DFT results

We ran r2SCAN on the (01-15) surface of ScTi2N2 in R-3m and found that its electron work function is 3.45 eV.
When the (001) surface of HfTiZnN in Cmcm is calculated with r2SCAN, the electron work function is 3.76 eV.
We ran r2SCAN on the (114) surface of Ho2Co2Ga in Immm and found that its surface formation energy is 1.41 J m-2.
When the (10-12) surface of 4H-elemental silver is calculated with r2SCAN, the surface formation energy is 0.97 J m-2. In the lab, Ag (Fm-3m) shows a mean surface energy of 1.14 J/m² (crystal-vapour).